crystal & space group & functional & remark & formation energy [eV/atom] \\
\hline
TaMgN2 & I41/amd & MS-B86bl & doubtful: it includes the strain energy of another functional's geometry & -1.0 \\